First-principles data

rocksalt GaTe in No. 225 was studied in r²SCAN+D3(BJ)-ATM+SOC, where its density of states within about 0.4 eV of the Fermi level equals 0.375 states/eV per atom.

Within MACE-MPA-0+D3(BJ) (machine-learned potential), Ag2Y2S2TeSe in No. 1 is found to have a transverse speed of sound in a polycrystal of 2.128 km/s and an elastic Debye temperature of 247.4 K.

A 2D form of Bi2Sb2S3Te3 was studied in r2SCAN, where its electron affinity equals 4.9 eV.

Within HSE06+D3(BJ), the neutral O interstitial (O_i) in GaInSSe in No. 12 (24-atom cell, chemical potentials of the pure elements) (remark: doubtful: it includes the strain energy of another functional's geometry) is found to have a formation energy of -1.1 eV.

Within r2SCAN, Co substituting for Cr (14-fold site) in V4MoCr3 in Pmmm (1 in 12) is found to have a lattice constant a of 2.942 Å, a lattice constant b of 4.172 Å, a lattice constant c of 8.260 Å, a mean distance from the doped site to its 14 nearest neighbours of 2.714 Å and a change in volume per atom of -0.354 %.

Au6PdCoMn in No. 8 was studied in HISS, where its density of states within about 0.4 eV of the Fermi level equals 0.229 states/eV per atom, its spin polarisation near the Fermi level equals -3.76 %, its largest spin moment on one atom equals 4.630 μB and its energy of mixing from Mn2PdAu6 and Co2PdAu6 in the C2/m structure equals 3.271 meV/atom.

PtRh2Ir in No. 123 was studied in PBEsol, where its elastic Debye temperature equals 426.2 K.

Within r2SCAN, a (0 1 0)-oriented IrScY surface in No. 62 (12.7-Å-thick slab) is found to have a density of states within about 0.2 eV of the Fermi level of 0.840 states/eV per atom.